Calculated properties

We ran DD-PBE0 on HSE06 geometries on a nearest-neighbor Hᵢ–Nb_{Zr} pair in monoclinic zirconium(IV) oxide (charge -1, spin 1/2, about C1 symmetry, nucleus: Nb with 1 H at 1.77 Å and 7 O at 2.08 to 2.34 Å, part of the defect and with the most spin) (remark: transition-metal guests' couplings missed their lab check; the orbital term is left out, and may be large) and found that its axial ⁹³Nb hyperfine coupling b (A∥ = a + 2b) is -97.3 MHz.